Computed values

formula  symmetry  functional  result
trigonal AlBiSbO₆  P3̄1c, No. 163  DFT (r2SCAN)  EFG tensor eigenvalue V_zz for Bi -7.35 ×10²¹ V/m²; EFG asymmetry parameter η at the Bi site 0.00; Bi quadrupolar coupling magnitude 75.0 MHz; highest zero-field quadrupole resonance frequency of the Bi nuclei 12.5 MHz; EFG tensor eigenvalue V_zz for Al 0.65 ×10²¹ V/m²; EFG asymmetry parameter η at the Al site 0.00
tetragonal TaRuZnO₆  P4₂nm, No. 102  DFT (r2SCAN)  EFG tensor eigenvalue V_zz for Zn 1.25 ×10²¹ V/m²; EFG asymmetry parameter η at the Zn site 0.58; Zn quadrupolar coupling magnitude 3.69 MHz; highest zero-field quadrupole resonance frequency of the Zn nuclei 1.05 MHz; EFG tensor eigenvalue V_zz for Ru 1.20 ×10²¹ V/m²; EFG asymmetry parameter η at the Ru site 0.73
tetragonal Ru₂LuSi₂  I4/mmm, No. 139  DFT (r2SCAN)  EFG tensor eigenvalue V_zz for Lu -21.2 ×10²¹ V/m²; EFG asymmetry parameter η at the Lu site 0.00; Lu quadrupolar coupling magnitude 1792 MHz; highest zero-field quadrupole resonance frequency of the Lu nuclei 384 MHz; EFG tensor eigenvalue V_zz for Ru 6.29 ×10²¹ V/m²; EFG asymmetry parameter η at the Ru site 0.00
monoclinic Na₃K₂H₅  C2/m, No. 12  DFT (r2SCAN)  EFG tensor eigenvalue V_zz for K -0.69 ×10²¹ V/m²; EFG asymmetry parameter η at the K site 0.24; K quadrupolar coupling magnitude 1.01 MHz; highest zero-field quadrupole resonance frequency of the K nuclei 0.511 MHz
monoclinic InZnZr  C2/m, No. 12  DFT (r2SCAN)  EFG tensor eigenvalue V_zz for Zr -4.09 ×10²¹ V/m²; EFG asymmetry parameter η at the Zr site 0.16; Zr quadrupolar coupling magnitude 17.4 MHz; highest zero-field quadrupole resonance frequency of the Zr nuclei 5.20 MHz; EFG tensor eigenvalue V_zz for Zn 3.31 ×10²¹ V/m²; EFG asymmetry parameter η at the Zn site 0.78
Mg3Ni4In  P4/mmm  DFT (r2SCAN)  EFG tensor eigenvalue V_zz for Ni 0.41 ×10²¹ V/m²; EFG asymmetry parameter η at the Ni site 0.10; Ni quadrupolar coupling magnitude 1.59 MHz; highest zero-field quadrupole resonance frequency of the Ni nuclei 0.795 MHz; EFG tensor eigenvalue V_zz for In 0.58 ×10²¹ V/m²; EFG asymmetry parameter η at the In site 0.00
orthorhombic ZrBiAgS₄  Imma, No. 74  DFT (r2SCAN)  EFG tensor eigenvalue V_zz for Ag 1.46 ×10²¹ V/m²; EFG asymmetry parameter η at the Ag site 0.90; EFG tensor eigenvalue V_zz for Bi 8.22 ×10²¹ V/m²; EFG asymmetry parameter η at the Bi site 0.91; Bi quadrupolar coupling magnitude 83.9 MHz; highest zero-field quadrupole resonance frequency of the Bi nuclei 13.0 MHz
trigonal VMgSrF₆  P3̄1c, No. 163  r²SCAN+U  EFG tensor eigenvalue V_zz for Sr -2.60 ×10²¹ V/m²; EFG asymmetry parameter η at the Sr site 0.00; Sr quadrupolar coupling magnitude 19.2 MHz; highest zero-field quadrupole resonance frequency of the Sr nuclei 3.20 MHz; EFG tensor eigenvalue V_zz for Mg 0.30 ×10²¹ V/m²; EFG asymmetry parameter η at the Mg site 0.00
triclinic CrMgY₂O₆  P1̄, No. 2  r²SCAN+U  EFG tensor eigenvalue V_zz for Y -8.62 ×10²¹ V/m²; EFG asymmetry parameter η at the Y site 0.48; EFG tensor eigenvalue V_zz for Mg 1.01 ×10²¹ V/m²; EFG asymmetry parameter η at the Mg site 0.62; Mg quadrupolar coupling magnitude 4.86 MHz; highest zero-field quadrupole resonance frequency of the Mg nuclei 1.37 MHz
monoclinic Al(OH)₂Br·2H₂O  C2/c, No. 15  r²SCAN+rVV10  EFG tensor eigenvalue V_zz for Al -1.48 ×10²¹ V/m²; EFG asymmetry parameter η at the Al site 0.50; Al quadrupolar coupling magnitude 5.25 MHz; highest zero-field quadrupole resonance frequency of the Al nuclei 1.51 MHz; EFG tensor eigenvalue V_zz for Br -3.01 ×10²¹ V/m²; EFG asymmetry parameter η at the Br site 0.78
triclinic KHTeO₃  P1̄, No. 2  DFT (r2SCAN)  EFG tensor eigenvalue V_zz for K 2.80 ×10²¹ V/m²; EFG asymmetry parameter η at the K site 0.21; K quadrupolar coupling magnitude 4.08 MHz; highest zero-field quadrupole resonance frequency of the K nuclei 2.05 MHz; EFG tensor eigenvalue V_zz for H 2.76 ×10²¹ V/m²; EFG asymmetry parameter η at the H site 0.07
ZrCuGa2  P4/mmm  DFT (r2SCAN)  EFG tensor eigenvalue V_zz for Zr 1.67 ×10²¹ V/m²; EFG asymmetry parameter η at the Zr site 0.00; Zr quadrupolar coupling magnitude 7.09 MHz; highest zero-field quadrupole resonance frequency of the Zr nuclei 2.13 MHz; EFG tensor eigenvalue V_zz for Cu 2.52 ×10²¹ V/m²; EFG asymmetry parameter η at the Cu site 0.00
monoclinic USr₂Rb₃O₆  C2/m, No. 12  r²SCAN+U  EFG tensor eigenvalue V_zz for Sr 8.63 ×10²¹ V/m²; EFG asymmetry parameter η at the Sr site 0.04; Sr quadrupolar coupling magnitude 63.6 MHz; highest zero-field quadrupole resonance frequency of the Sr nuclei 10.6 MHz
rhombohedral Ru₂Ba₃O₉  R3̄c, No. 167  DFT (r2SCAN)  EFG tensor eigenvalue V_zz for Ba -1.99 ×10²¹ V/m²; EFG asymmetry parameter η at the Ba site 0.93; Ba quadrupolar coupling magnitude 11.3 MHz; highest zero-field quadrupole resonance frequency of the Ba nuclei 6.43 MHz; EFG tensor eigenvalue V_zz for Ru 2.79 ×10²¹ V/m²; EFG asymmetry parameter η at the Ru site 0.00
monoclinic Sr₄GeBi  C2/c, No. 15  DFT (r2SCAN)  EFG tensor eigenvalue V_zz for Ge 12.9 ×10²¹ V/m²; EFG asymmetry parameter η at the Ge site 0.20; Ge quadrupolar coupling magnitude 61.2 MHz; highest zero-field quadrupole resonance frequency of the Ge nuclei 10.2 MHz; EFG tensor eigenvalue V_zz for Bi 15.7 ×10²¹ V/m²; EFG asymmetry parameter η at the Bi site 0.88
TiNb3Ga2C2  P3m1  DFT (r2SCAN)  EFG tensor eigenvalue V_zz for Ti 1.68 ×10²¹ V/m²; EFG asymmetry parameter η at the Ti site 0.00; Ti quadrupolar coupling magnitude 10.0 MHz; highest zero-field quadrupole resonance frequency of the Ti nuclei 2.15 MHz
tetragonal Zr₂Sb  I4/mmm, No. 139  DFT (r2SCAN)  EFG tensor eigenvalue V_zz for Sb -1.86 ×10²¹ V/m²; EFG asymmetry parameter η at the Sb site 0.00; Sb quadrupolar coupling magnitude 24.4 MHz; highest zero-field quadrupole resonance frequency of the Sb nuclei 7.33 MHz
Hf2ZnGe  P21/m  DFT (r2SCAN)  EFG tensor eigenvalue V_zz for Zn 3.62 ×10²¹ V/m²; EFG asymmetry parameter η at the Zn site 0.79; Zn quadrupolar coupling magnitude 10.7 MHz; highest zero-field quadrupole resonance frequency of the Zn nuclei 2.92 MHz; EFG tensor eigenvalue V_zz for Ge 1.96 ×10²¹ V/m²; EFG asymmetry parameter η at the Ge site 0.65
orthorhombic AlIr₃Ti₂  Cmmm, No. 65  DFT (r2SCAN)  EFG tensor eigenvalue V_zz for Al -0.35 ×10²¹ V/m²; EFG asymmetry parameter η at the Al site 0.34; Al quadrupolar coupling magnitude 1.24 MHz; highest zero-field quadrupole resonance frequency of the Al nuclei 0.363 MHz
monoclinic Sn₃AsTeSe  P2₁/m, No. 11  r²SCAN+rVV10  EFG tensor eigenvalue V_zz for As -2.44 ×10²¹ V/m²; EFG asymmetry parameter η at the As site 0.74; As quadrupolar coupling magnitude 18.4 MHz; highest zero-field quadrupole resonance frequency of the As nuclei 9.99 MHz; EFG tensor eigenvalue V_zz for Te 1.88 ×10²¹ V/m²; EFG asymmetry parameter η at the Te site 0.12
monoclinic LaSr₂KTe₄  P2/m, No. 10  r²SCAN+rVV10  EFG tensor eigenvalue V_zz for K -0.27 ×10²¹ V/m²; EFG asymmetry parameter η at the K site 0.87; K quadrupolar coupling magnitude 0.393 MHz; highest zero-field quadrupole resonance frequency of the K nuclei 0.220 MHz; EFG tensor eigenvalue V_zz for La -5.47 ×10²¹ V/m²; EFG asymmetry parameter η at the La site 0.16
tetragonal Mg₂La₃Ca  P4/mmm, No. 123  DFT (r2SCAN)  EFG tensor eigenvalue V_zz for Ca 0.55 ×10²¹ V/m²; EFG asymmetry parameter η at the Ca site 0.00; Ca quadrupolar coupling magnitude 0.546 MHz; highest zero-field quadrupole resonance frequency of the Ca nuclei 0.117 MHz; EFG tensor eigenvalue V_zz for Mg 0.09 ×10²¹ V/m²; EFG asymmetry parameter η at the Mg site 0.00
monoclinic VPu₂Na₃Se₆  C2/m, No. 12  DFT (r2SCAN)  EFG tensor eigenvalue V_zz for V 1.16 ×10²¹ V/m²; EFG asymmetry parameter η at the V site 0.30; V quadrupolar coupling magnitude 1.46 MHz; highest zero-field quadrupole resonance frequency of the V nuclei 0.309 MHz
monoclinic CoFeGeSi  P2₁, No. 4  DFT (r2SCAN)  EFG tensor eigenvalue V_zz for Fe -2.09 ×10²¹ V/m²; EFG asymmetry parameter η at the Fe site 0.83; EFG tensor eigenvalue V_zz for Co 3.67 ×10²¹ V/m²; EFG asymmetry parameter η at the Co site 0.17; Co quadrupolar coupling magnitude 37.3 MHz; highest zero-field quadrupole resonance frequency of the Co nuclei 7.96 MHz